Calculations on a vacancy on In's site in wurtzite InN in P63mc (charge -3, no free-carrier scattering, averaged over directions) with PBEsol (partly with r²SCAN force constants) + T-matrix and Boltzmann transport (remark: the same calculation in r2SCAN missed its lab check on dopants that give free carriers; the defect's scattering is probably a little low; the host's gap nearly or wholly closes in this functional; a lower structure may have been missed; this charge state may not be the stable one) yield a threshold defect concentration (lowering the lattice thermal conductivity at 300 K by 10%) of 2.1e+18 cm⁻³ and a threshold defect concentration (lowering the lattice thermal conductivity at 300 K by 50%) of 2.8e+19 cm⁻³.
With ωB97M-V//ωB97X-D3(BJ), we obtain for gaseous ZrCl(NEtMe) (name: chloro(ethylmethylamido)zirconium) (remark: not checked against measurements; a ground state's spin is unsure) an adiabatic ionization energy (the cation is rearranged) of 5.79 eV.
Calculations on the reaction Sc(HCOO)* + F* + HCOOH(g) → Sc(HCOO)2* + HF(g) at a top Sc atom (originally bonded to 5 F) on 5-fold site on the ScF₃(100) surface (1.62 nm² cell) with r²SCAN+rVV10 (remark: not checked against measurements; a state may be metastable) yield a reaction energy of the ligand's uptake of -0.17 eV.
Calculations on a Si atom (in C2H6Si; bonded to 2 C, and to 2 Al of the surface) of the adsorbed product of the step SiMe3* → SiMe2* + Me* (earlier: SiMe3(NMe2) dissociates at its bond to NMe2) on uncovered (111) face of aluminum (coverage 0.91 per nm²) with r²SCAN+rVV10 (remark: the product may have lower forms) yield a bond length Si-C of 1.92 Å, a shortest bond length Si-Al (to the surface) of 2.50 Å, a longest bond length Si-Al (to the surface) of 2.63 Å and a height above the adsorbate-free surface's top heavy atom of 2.1 Å.
With DFT (r2SCAN), we obtain for a Ga atom (bonded to 5 O; 3.74 Å from the defect) at interstitial H (charge -1; as H on metal; nearest metals In at 1.9 Å, In at 1.9 Å, Ga at 2.7 Å, Ga at 2.8 Å and Ga at 3.3 Å) in amorphous indium gallium oxide with an atomic In:Ga ratio of 1:2 (remark: such values missed their lab check; a learned potential made the glass; usually not the lowest form at this charge) a quadrupole coupling C_Q of ⁷¹Ga of -10.3 MHz and a field-gradient asymmetry η of 0.84.
With PBEsol + Boltzmann transport with a constant mean free path, we obtain for AuBe₅ in No. 216 (r2SCAN structure) (remark: not checked against measurements) a transverse orbital magnetoresistance Δρ/ρ (averaged over three axes, with field times mean free path at 100 T nm) of 0.29 %, a transverse orbital magnetoresistance Δρ/ρ (averaged over three axes, with field times mean free path at 1000 T nm) of 17 %, a longitudinal orbital magnetoresistance Δρ/ρ (averaged over three axes, with field times mean free path at 100 T nm) of 0.27 % and a longitudinal orbital magnetoresistance Δρ/ρ (averaged over three axes, with field times mean free path at 1000 T nm) of 9.3 %.
Calculations on the reaction N-H* + HfCl4 → N-HfCl3* + HCl on amorphous Si₂N₂O with surface coverages of 1.7 nm⁻² for NH₂, 3.4 nm⁻² for OH and 3.4 nm⁻² for NH (1.18 nm² cell) with rev-vdW-DF2//r²SCAN+rVV10 (remark: r2SCAN+rVV10 missed its lab check on barriers; a lower path may exist; includes a surface proton's move; its edge-sharing tetrahedra may be unusually reactive; one patch of a glass that a learned potential made; the slab has a lower form) yield an activation barrier (from the adsorbed state) of 1.60 eV.
With optB88-vdW//rev-vdW-DF2, we obtain for the surface step AlH₃I* + TaI₄* → TaHI₄* + AlH₂I* on the aluminum-terminated (110) face of Al₃Ta (remark: this method puts whole depositions too far uphill) a reaction energy (each species adsorbed separately) of -0.04 eV.
With ωB97M-V/C-PCM//B3LYP-D4 with no outer waters and a literature proton hydration energy, we obtain for the aqueous equilibrium [Cr(NH3)(H2O)5]³⁺ ⇌ [Cr(NH3)(OH)(H2O)4]²⁺ + H⁺ (remark: the same calculation in ωB97M-V/SMD missed its lab check) a pKa at 25 °C of -10.5.
Calculations on the reaction [C5H7O2]* + Hf(NMe2)4 → NMe2* + [C5H7O2]Hf(NMe2)3* (Hf(NMe2)4 = tetrakis(dimethylamido)hafnium) at a full inhibitor layer of acetylacetone (enol) (bound by Hacac + OH* → C5H7O2* + H2O; 3.1 per nm²) on amorphous Ta₂O₅ with 4.7 OH per 100 Å² of surface (1.27 nm² cell, gas at 10 Pa) with transition-state theory on HSE06-D3(BJ)//r²SCAN+rVV10 (remark: not checked against measurements; an unconfirmed saddle; one patch of a glass that a learned potential made; the slab has a lower form; with estimated vibrations) yield a log10 of the rate constant of the reaction from the adsorbed state in s⁻¹ (250 °C) of -10.9.
With r²SCAN+rVV10//rev-vdW-DF2, we obtain for NO on Al-terminated θ-CuAl₂(001) (remark: the same calculation in rev-vdW-DF2 missed its lab check on binding energies; some starts fell apart, so it may be short-lived) a harmonic free energy of adsorption at 10 Pa (200 °C) of -2.18 eV, a harmonic free energy of adsorption at 10 Pa (300 °C) of -1.92 eV and a harmonic free energy of adsorption at 10 Pa (400 °C) of -1.66 eV.
With ωB97M-V//r²SCAN+rVV10 with a CCSD(T) cluster correction, we obtain for the reaction H2(g) + Cl* → H* + HCl(g) (exchange with a surface group; the two bonds swap partners) at a surface Si atom on otherwise H-covered 4H-SiC(11-20) (a neighbouring C bears H, 1.07 nm² cell) (remark: not checked against measurements) an adsorption energy before reaction (negative if bound) of -0.07 eV, a reaction energy (from the separated reactants to the separated products) of 0.96 eV, a reaction energy (from the separated reactants to the adsorbed products, before desorption) of 0.80 eV and a desorption energy of the gaseous product of 0.15 eV.
With rev-vdW-DF2, we obtain for the reaction Ti(CH3CH(CH3)O)4(g) + 2 SiH4(g) → TiSi2(s) + 4 CH3C(CH3)O(g) + 6 H2(g) (remark: this method missed its lab check, putting depositions too far uphill) an electronic reaction energy of 5.15 eV, a reaction free energy with each gas at 1 bar (200 °C) of -0.34 eV, a reaction free energy with each gas at 1 bar (300 °C) of -1.31 eV and a reaction free energy with each gas at 1 bar (400 °C) of -2.30 eV.
With harmonic transition-state theory on rev-vdW-DF2, we obtain for the reaction AlH3I* + TiI3* → TiHI3* + AlH2I* on Al-terminated γ-TiAl(110) (remark: this method missed its lab check on barriers; a bond is so stretched that an adsorbate may be little more than its pieces; the saddle is only one stage's, and another may be higher; DFT didn't follow the whole path) a log10 of the forward rate constant in s⁻¹ (200 °C, per site at unit coverages) of 11.4, a log10 of the forward rate constant in s⁻¹ (300 °C, per site at unit coverages) of 11.7, a log10 of the forward rate constant in s⁻¹ (400 °C, per site at unit coverages) of 11.9 and a log10 of the backward rate constant in s⁻¹ (300 °C, per site at unit coverages) of 10.4.
Calculations on a Si atom (in ClHSi; bonded to H and Cl, and to N of the surface) of the adsorbed product of the step N-SiH2Cl* + H → N-SiHCl* + H2 (earlier: SiH2Cl2 binds at N-H and loses Cl as HCl) on β-Si3N4(0001) with 6.0 NH2 and 6.0 NH per nm² (coverage 0.67 per nm²) with r²SCAN+rVV10 (remark: the product may have lower forms) yield a bond length Si-H of 1.49 Å, a bond length Si-Cl of 2.09 Å, a bond length Si-N (to the surface) of 1.69 Å and a height above the adsorbate-free surface's top heavy atom of 1.6 Å.
Calculations on Al(C₂H₅)₃ on the Al/Rh-terminated (110) surface of RhAl with detailed balance with unit sticking on optB88-vdW//rev-vdW-DF2 (remark: the same calculation in rev-vdW-DF2 missed its lab check on binding energies) yield a log10 of the desorption rate constant in s⁻¹ (200 °C) of 1.2, a log10 of the desorption rate constant in s⁻¹ (300 °C) of 4.3 and a log10 of the desorption rate constant in s⁻¹ (400 °C) of 6.4.
With ωB97M-V//ωB97X-D3(BJ), we obtain for the gas-phase dissociation TiCpF⁻ → TiF + Cp⁻ (remark: not checked against measurements; a ground state's spin is unsure) a dissociation energy at 0 K of 2.89 eV.
With PBEsol at r²SCAN's lattice, we obtain for N on Si's site next to interstitial O in diamond cubic Si in Fd-3m (charge +1, Cs symmetry, local vibrational mode: the highest of 3, an asymmetric Si-O-Si stretch) a harmonic wavenumber (64-site cell, one k-point) of 1057 cm-1.
Calculations on the gas-phase dissociative ionization e⁻ + AlMe(tBu) → Al(tBu)⁺ + CH3 + 2 e⁻ with r²SCAN-D4//ωB97X-D3(BJ) (remark: not checked against measurements) yield a thermochemical threshold energy at 0 K of 8.81 eV.
Calculations on the dissociation of adsorbed CH₂C(C)CH₂O into adsorbed CH₂C(C)CHO and H on Ru(10-15) with optB88-vdW//rev-vdW-DF2 (remark: the same calculation in rev-vdW-DF2 missed its lab check) yield an activation barrier from the adsorbed reactant of 0.81 eV.
Calculations on the gas-phase dissociative ionization e⁻ + GeCl2(SMe2) → GeCl(SMe2)⁺ + Cl + 2 e⁻ with ωB97M-V//ωB97X-D3(BJ) (remark: not checked against measurements) yield a thermochemical threshold energy at 0 K of 10.30 eV.
With rev-vdW-DF2, we obtain for H in place of one Sc atom 4.9 Å below the Al/Sc-terminated Al3Sc(111) surface (H sits at the side of the vacancy, whose formation is included) (remark: this method missed its lab check on pure metals) a substitution energy (H taken from gaseous ½ H2, Sc returned to solid Sc) of 2.86 eV.
With RPBE//rev-vdW-DF2, we obtain for the reaction SiI3N(CH3)2* → N(CH3)2* + SiI3* on Si-terminated TaSi2(10-12) (remark: only an estimate, as no saddle converged; further bonds break past the saddle) an energy of the transition state relative to the gas-phase reactant of 0.77 eV.
Calculations on the reaction GeH4(g) → GeH3* + H* (dissociative adsorption; GeH3 goes to the Ge atom and H to the Si atom) at two neighbouring rebonded atoms at a step's foot (bare Si and bare Ge) on otherwise H-terminated Si(001)-(2×1) with rebonded SB steps (4.73 nm² cell) with r²SCAN+rVV10 (remark: this method missed its lab check on barriers) yield an activation barrier (from the adsorbed state) of 0.10 eV, a transition-state energy (relative to the separated reactants) of -0.26 eV and a reverse barrier of 2.14 eV.
Calculations on TS1 for Si–N bond cleavage in Si(CH₃)₂(NH₂)-NHSiH₃ (SiCN cluster model) by aqueous HF₂⁻ (3 further explicit waters, etchant at 1 mol/L, associative path; at this point: Si-F forms) with ωB97M-V/SMD//B3LYP-D4 yield a Si-N Wiberg bond order (bond to the leaving group) of 0.83, an intrinsic atomic orbital charge on the central Si of 1.61 e, an intrinsic atomic orbital charge on the leaving N of -1.16 e and a Si-F Wiberg bond order (forming bond) of 0.19.
Calculations on the Ge + Hf system (two neutral atoms in free space) (lowest electronic state found, head-on collision, by centre-of-mass energy) with scalar-relativistic Hartree-Fock (remark: not checked against measurements; lacks spin-orbit coupling, which matters here) yield a distance of closest approach (at 1 eV) of 2.060 Å, a distance of closest approach (at 3 eV) of 1.942 Å, a distance of closest approach (at 10 eV) of 1.681 Å, a distance of closest approach (at 30 eV) of 1.418 Å and a distance of closest approach (at 100 eV) of 1.131 Å.
Calculations on the reaction 5 Nb(CH3O)5(g) + 3 SiHCl3(g) → Nb5Si3(s) + 25 CO(g) + 69/2 H2(g) + 9 HCl(g) with CCSD(T) with measured sublimation enthalpies and rev-vdW-DF2's formation energy of the solid yield a reaction enthalpy at 298 K of 38.85 eV.
With r²SCAN-D4//ωB97X-D3(BJ), we obtain for gaseous W(CO)2(PH3) (name: dicarbonyl(phosphine)tungsten) (remark: not checked against measurements; a ground state's spin is unsure) an adiabatic ionization energy of 7.19 eV.
Calculations on the reaction O-H* + SiMe2(NMe2)2 → O-SiMe2(NMe2)* + HNMe2 (first ligand exchange) on hydroxylated monoclinic HfO2(-111), with 2.3 terminal OH and 2.3 bridging OH per nm² (1.31 nm² cell) with r²SCAN+rVV10 (remark: not checked against measurements; other bonds change too) yield a reaction energy (from the separated reactants to the separated products) of -1.28 eV, a reaction energy (from the separated reactants to the adsorbed products, before desorption) of -1.66 eV and a desorption energy of the gaseous product of 0.39 eV.
With transition-state theory on ωB97M-V//PBE0-D3(BJ) with Lindemann falloff, we obtain for the gas-phase reaction SiH3N(C(CH3)(NCH(CH3)2))(CH(CH3)2) → HiPr-amd + SiH2 (HiPr-amd: N,N'-diisopropylacetamidine) (remark: this method missed its lab check on main-group rates; the saddle lies below the separated products) a log10 of an upper bound on the rate constant in s⁻¹ (300 °C, in 100 Pa of N2) of -5.0.
Calculations on ScZn2 in P63/mmc (r2SCAN structure) with DFT (PBEsol) yield a ballistic conductance per area (across the (0001) plane) of 0.512 ×10¹⁵ S/m², a ballistic conductance per area (across the (10-10) plane) of 0.620 ×10¹⁵ S/m², a ballistic conductance per area (across the (11-20) plane) of 0.621 ×10¹⁵ S/m² and a ballistic conductance per area (across the (10-11) plane) of 0.606 ×10¹⁵ S/m².
Calculations on gaseous RuCp(allyl)⁻ (doublet, anion of: (allyl)(cyclopentadienyl)ruthenium) with ωB97X-D3(BJ) yield a shortest Ru-C distance (center to ligand) of 2.047 Å, a longest Ru-C distance (center to ligand) of 2.294 Å and a Cp-Ru-allyl angle of 158 degrees.